With r2SCAN, we obtain for Mn in fcc Rh (at the Σ7 (321)[-111] STGB) (Rh-site substitution, solute areal density 1.23 nm⁻²) a minimum Mn-Rh internuclear distance of 2.67 Å, a net Bader charge of the Mn solute atom of 0.91 e, an expansion normal to the boundary relative to the clean boundary of 0.00 Å and a Mn solute magnetic moment of 3.73 μB.